| Crystal | Space group | System | Method | Remark | Calculated band gap E_g [eV] |
|---|---|---|---|---|---|
| GdScO3 | Pnma | +3% uniaxial strain along [100], other dimensions held | DFT-PBEsol | - | 3.11 |
| Zr2Sn2PtS10 | P-3m1, No. 164 | - | HSE06+D3(BJ) | - | 1.08 |
| ZrPtSSe3 | P3m1, No. 156 | - | optB88-vdW | doubtful: the gap is so narrow that the bands may be crossed or inverted | 0.13 |
| CuInSiS4 | I-4 | -0.5% biaxial strain in the (001) plane | DFT (LDA) | - | 1.38 |
| Ta2RuCN2 | Pm, No. 6 | - | DFT-HSE06 | - | 0.00 |
| CsYTe2 | R3m | - | B1WC | - | 2.22 |
| CaPdTe | P-6m2 | - | DFT-r2SCAN | - | 0.00 |
| ScGaAl2N4 | Cmmm, No. 65 | +1.2% uniaxial strain parallel to [100] | TM | - | 2.19 |